non-crystalline silicon oxycarbide containing 9 atom % C but no H (simulation cell Si₄₂C₁₀O₆₄), one HCl molecule, at the bottleneck of one simulation cell, within a ring of 7 Si and 7 O, centered 2.33 Å from the nearest atom of the unperturbed glass, shortest contact H···O 2.19 Å / transition-state theory on r2SCAN+rVV10 (remark: not checked against measurements; the glass is a bond-switching model; for the intact gas, which may also react with the glass; uncertain by an order of magnitude or more; a real film may be far more permeable) / log10 of the permeability in mol/(m s Pa) (that cell's, dilute gas, 200 °C): -27.5 / log10 of the permeability in mol/(m s Pa) (that cell's, dilute gas, 400 °C): -23.8 / log10 of the permeability in mol/(m s Pa) (that cell's, dilute gas, 900 °C): -19.9
CH₃CHCH₂* → CH₃CHCH* + H* on Ru(101̄1) / optB88-vdW//rev-vdW-DF2 (remark: not checked against measurements) / reaction energy (each species adsorbed separately): -0.29 eV
monoclinic ZrO2 (P21/c), Sn on Zr's site, in its lowest form at each charge / HSE06 (remark: the supercell may bias an open shell's anisotropy; not checked against measurements) / transition level above the valence band top at a hydrostatic volume change of -1.5% (+1/0): 0.255 eV / transition level above the valence band top at a hydrostatic volume change of +1.5% (+1/0): 0.302 eV / transition level above the valence band top at -2% biaxial strain in the (001) plane (+1/0): 0.295 eV / transition level above the valence band top at +2% biaxial strain in the (001) plane (+1/0): 0.319 eV / transition level above the valence band top at -1% strain under uniaxial stress along [100] (+1/0): 0.277 eV / transition level above the valence band top at +1% strain under uniaxial stress along [100] (+1/0): 0.274 eV
Nb(110) slab with a single P-for-Nb substitution at 2.2 Å depth / rev-vdW-DF2 / height of P above the clean surface's top atoms: -2.55 Å / displacement of P from the lattice site: 0.30 Å / distance from P to the nearest Nb: 2.65 Å / Bader charge of P: -1.22 e / largest displacement of a host atom: 0.25 Å
reaction Ni(iPr-amd)* → Ni* + iPr-amd* on Si-terminated NiSi2(111), iPr-amd: N,N'-diisopropylacetamidinate / r2SCAN+rVV10//rev-vdW-DF2 (remark: this method puts whole depositions too far uphill) / reaction energy (each species adsorbed separately): 0.55 eV
cyclo[C(CH2)CHCHCHCH] adsorbed on Ir(111) / optB88-vdW//rev-vdW-DF2 (remark: the same calculation in rev-vdW-DF2 missed its lab check on binding energies) / harmonic free energy of adsorption at 10 Pa (200 °C): -2.04 eV / harmonic free energy of adsorption at 10 Pa (300 °C): -1.74 eV / harmonic free energy of adsorption at 10 Pa (400 °C): -1.44 eV
interstitial H near the interface of Al2O3 on 4H-SiC(0001), 2.5 Å into the 4H-SiC from interface 1, the Si face, (0001), of 4H-SiC against Al2O3, bonded to 1 C + 1 Si at charge +1, bonded to 3 Si at charge -1 / HSE06 (remark: one site in one model) / net spin moment (charge state -1): 0.00 μB / length of the H atom's shortest bond, to Si (charge state -1): 1.734 Å / intrinsic atomic orbital (IAO) charge of the H atom (charge state -1): -0.29 e
hydrogen-terminated 4H-SiC(0001) surface with one H bonded to each topmost Si, reaction Si-H* + SiMe3(NMe2) → Si-NMe2* + SiHMe3 (SiMe3(NMe2) = (dimethylamino)trimethylsilane), surface cell area 0.98 nm² / r2SCAN+rVV10 (remark: on the hexagonally stacked one of this polytype's two terraces) / length of the new Si-N bond in the product: 1.73 Å
OH-terminated α-cristobalite SiO₂(101) bearing 4.9 single Si–OH groups per square nanometer, C atom (in C4H8O; bonded to 3 H and C) of reacted butanal (turned into C4H9O2 (with OH from the slab, on Si)), adsorption density 0.61 nm⁻² / PBEsol ΔSCF on r2SCAN+rVV10 geometries (remark: not checked against measurements; other products may be lower) / core-level C 1s binding-energy shift (relative to C bonded to 3 H and C in gaseous butanal): -0.70 eV
4H-structured SrZrO₃, at zero stress / r2SCAN+rVV10 (remark: not checked against measurements; the 4H hexagonal cell's phonons weren't tested) / energy relative to the perovskite phase: 706.4 meV per formula unit
uncharged aqueous species [AlCl₂(OH)(H₂O)₃], singlet with an octahedral ligand arrangement / ωB97M-V/SMD//B3LYP-D4 with no outer waters / intrinsic atomic orbital charge on Al: 1.22 e / mean intrinsic atomic orbital charge per Cl ligand: -0.57 e / mean intrinsic atomic orbital charge per water ligand: 0.19 e / intrinsic atomic orbital charge on the hydroxide ligand: -0.64 e / intrinsic atomic orbital charge on the most positive H: 0.443 e
gaseous SiMe(NCO)⁻, doublet, anion of: (isocyanato)(methyl)silicon / ωB97X-D3(BJ) / zero-point energy: 1.328 eV / lowest harmonic wavenumber: 67 cm-1 / highest harmonic wavenumber: 3087 cm-1
Ru₂Al₃ (I4/mmm, tetragonal), Si(Al) defect, Al 2a site / PBEsol (remark: not checked against measurements) / formation energy relative to that of Si's most stable site (extreme Ru-rich limit, where a native defect costs no energy): 0.31 eV / formation energy relative to that of Si's most stable site (extreme Al-rich limit, where a native defect costs no energy): 0.31 eV / formation energy relative to that of Si's most stable site (chemical potentials midway between their two extremes): 0.31 eV
(0001) surface of β-Si₃N₄ with NH₂ and NH coverages of 6.0 and 6.0 nm⁻², Br atom (bonded to Ti; accepting 2 H bonds from N; one of 4 alike) of intact adsorbed TiBr4, adsorption density 0.67 nm⁻² / r2SCAN ΔSCF on r2SCAN+rVV10 geometries (remark: its lab check passed, but had no case like this; less sure, as electrons probably drifted into a level that the hole pulls down) / core-level Br 3d5/2 binding energy (from the vacuum level of the adsorbate-free surface, calibrated to one measured line): 72.88 eV
AlN(0001) with 0.75 ML OH and 0.25 ML H₂O on the top-layer Al atoms, band of the O-H stretch of hydrogen-bonded OH bonded to Al (one mode per cell), 1.0 nm² surface cell / r2SCAN+rVV10 (remark: the slab has an unscreened polarization field; noisy force constants; rough for a hydrogen-bonded group) / anharmonic wavenumber (Morse estimate): 3469 cm-1
rock-salt TiC, Heᵢ migration, path: the lowest for long-range travel / r2SCAN (remark: not checked against measurements) / migration barrier: 0.42 eV / migration volume (positive if pressure raises the barrier): 1.2 Å³ / slope of the migration barrier with tensile biaxial strain in the (001) plane (minimum over orientations): -169 meV/% / slope of the migration barrier with tensile biaxial strain in the (001) plane (maximum over orientations): 39 meV/% / slope of the migration barrier with tensile strain under uniaxial stress along [100] (minimum over orientations): -68 meV/% / slope of the migration barrier with tensile strain under uniaxial stress along [100] (maximum over orientations): 99 meV/%
Mn3 cluster adsorbed on the bare (100) surface of distorted cubic TaN, best structure from the search, no reaction with the substrate / PBEsol (remark: the same calculation in r2SCAN+rVV10 missed its lab check; a much lower form may have been missed; rests on an intact structure that is metastable against reacting with the surface; a soft, vacancy-free slab, unlike the real crystal) / binding energy per atom against isolated adatoms (positive if bound): 0.56 eV / energy to detach one atom as an isolated adatom: 0.76 eV / binding energy per atom against free atoms (positive if bound): 3.09 eV
reaction V(O)H₂(g) + e⁻ → V(O)H⁺(g) + H(g) + 2e⁻ / B2GP-PLYP-D3(BJ)//ωB97X-D3(BJ) (remark: not checked against measurements) / thermochemical threshold energy at 0 K: 10.42 eV
amorphous In-Ga-Zn-O (In:Ga:Zn = 2:1:3), O atom (bonded to 2 In and 2 Zn; to 3 In and 1 Zn without the defect; 3.75 Å from the defect) at interstitial H (charge +1; as a hydroxyl; nearest metals In at 2.3 Å, Zn at 2.5 Å, In at 2.6 Å, Zn at 3.0 Å and In at 3.1 Å) / r2SCAN (remark: such values missed their lab check; a learned potential made the glass) / quadrupole coupling C_Q of ¹⁷O: 2.86 MHz / field-gradient asymmetry η: 0.15
dissociation step *CH₃C(O)₂CHC(CH₃)O → *CH₃C(CH)O + *CH₃C(O)O on the (0001) facet of Co / rev-vdW-DF2 / C-C distance in the transition state (breaking bond): 1.96 Å / magnitude of the transition state's imaginary frequency (rigid slab): 294 cm-1 / net Bader charge on the adsorbate in the transition state: -1.72 e / zero-point correction to the forward barrier: -0.05 eV
decomposition of adsorbed Al(acac)Cl₂ to adsorbed AlCl₂ and an adsorbed acetylacetonate ligand on the Al/Ir-terminated (110) surface of IrAl, acac: acetylacetonate / harmonic transition-state theory on rev-vdW-DF2 (remark: this method missed its lab check on barriers) / log10 of the forward rate constant in s⁻¹ (200 °C): 4.5 / log10 of the forward rate constant in s⁻¹ (300 °C): 6.3 / log10 of the forward rate constant in s⁻¹ (400 °C): 7.6 / log10 of the backward rate constant in s⁻¹ (300 °C, per site at unit coverages): 8.9 / log10 of the reaction probability per collision from the gas (300 °C): 0.0
Al₀.₆₇Sc₀.₃₃N (wurtzite), Zn content 8.33% and Ti content 8.33% of cation sites, zero stress, one Al₂₄Sc₁₆Ti₄Zn₄N₄₈ special quasirandom structure (SQS) / LDA / static permittivity perpendicular to c (at fixed strain): 10.89 / static permittivity along c (at fixed strain): 19.83
TiN (Fm-3m), in tension along [111], other stresses relaxed / r2SCAN (remark: past the first instability in r2SCAN) / transverse strain (along [1-10], at 47.5% tensile strain): -4.5 %
bimolecular oxidative-addition reaction between RhH(CO)₃(g) and H₂O(g) producing RhH₂(OH)(CO)₃(g) / PW6B95-D3(BJ)//ωB97X-D3(BJ) (remark: the same calculation in ωB97M-V missed its lab check on activation energies) / activation enthalpy at 298 K (from separated reactants, singlet path): 167.3 kJ/mol
OH adsorbate on the clean (111) surface of aluminum, non-dissociative adsorption, θ = 0.91 nm⁻² / RPBE / shortest bond from adsorbate O to surface Al: 2.09 Å
gas-phase reaction NI3 → NI2 + I / a collision-limit estimate on ωB97M(2)//PBE0-D3(BJ) (remark: not checked against measurements) / log10 of an upper bound on the high-pressure rate constant in s⁻¹ (200 °C): 5.3 / log10 of an upper bound on the high-pressure rate constant in s⁻¹ (300 °C): 7.3 / log10 of an upper bound on the high-pressure rate constant in s⁻¹ (400 °C): 8.7
amorphous InGaZnO4, Zn atom (neighbours O at 1.93, 1.93, 1.96 and 2.12 Å; nearest metal Zn at 2.94 Å; 3.39 Å from the defect) at an O vacancy (charge +2; the missing O was bonded to 2 In and 1 Zn; nearest metals Zn at 2.0 Å, In at 2.1 Å, In at 2.3 Å, Zn at 2.7 Å and Zn at 3.1 Å) / r2SCAN (remark: such values missed their lab check; a learned potential made the glass; the sign means little, as η is near 1) / quadrupole coupling C_Q of ⁶⁷Zn: 19.5 MHz / field-gradient asymmetry η: 0.90
NiAl (Pm3̄m, cubic), freestanding 1.82-nm-thick (110)-oriented thin film, 9-atomic-layer slab, ordered F adsorption on the top side at a coverage of 8.6 × 10¹⁴ atoms/cm², conduction along [001] at 300 K / RPBE on rescaled r2SCAN geometries (remark: not checked against measurements) / ballistic conductance per width: 20.3 G₀/nm / ballistic conductance per cross-sectional area: 0.849 ×10¹⁵ S/m² / ratio to the bulk's ballistic conductance per area: 0.879 / ratio to the bulk's conductivity (at the same constant relaxation time): 0.676 / ratio to the clean film's ballistic conductance (along the same crystal direction): 0.875
a shorted capacitor of tetragonal (P4mm) BaTiO3 (001) between RuO2-ended SrRuO3(001) electrodes, 17 cation planes thick, ending in BaO, at -1% biaxial strain, cubic perovskite SrRuO3 strained to fit the film, abrupt single-domain model, at the interface that the polarization points away from / r2SCAN+rVV10 (remark: not checked against measurements) / areal density of contacts from the film's O to the electrode's Ru: 6.5 per nm² / shortest length of contacts from the film's O to the electrode's Ru: 1.98 Å / mean length of contacts from the film's O to the electrode's Ru: 1.98 Å / areal density of contacts from the film's Ba to the electrode's O: 26.0 per nm² / shortest length of contacts from the film's Ba to the electrode's O: 2.90 Å / mean length of contacts from the film's Ba to the electrode's O: 2.90 Å
amorphous WO₃ with 4.1 × 10¹⁴ OH/cm² (model of W native oxide), MoO2Cl2 adsorbed on a full inhibitor layer of butanethiol (bound by BuSH + OH* → C4H9S* + H2O; 4.1 per nm²), surface cell area 1.46 nm² / r2SCAN+rVV10 (remark: one patch of a glass that a learned potential made) / shortest distance from the molecule's Mo to the surface's O: 2.50 Å / height of the precursor's Mo above the undisturbed layer's top heavy atom: -2.2 Å / net Bader charge of the adsorbed molecule: -0.04 e
reaction SnH₃(NH₂)(g) + e⁻ → SnH₂(NH₂)⁺(g) + H(g) + 2e⁻ / B2GP-PLYP-D3(BJ)//ωB97X-D3(BJ) (remark: not checked against measurements) / thermochemical threshold energy at 0 K: 9.88 eV
fluorinated β-Ga₂O₃ (010) surface with an F coverage of 11.6 nm⁻², ligand transfer F* + HCl → Cl* + HF, which hands Cl to a top Ga atom (originally bonded to 3 F and 2 O), 1.37 nm² supercell / ωB97M-V//r2SCAN+rVV10 (remark: not checked against measurements; the surface is metastable, as it has a lower form) / adsorption energy before reaction (negative if bound): -0.66 eV / reaction energy (from the separated reactants to the separated products): -0.39 eV / reaction energy (from the separated reactants to the adsorbed products, before desorption): -1.41 eV / desorption energy of the gaseous product: 1.02 eV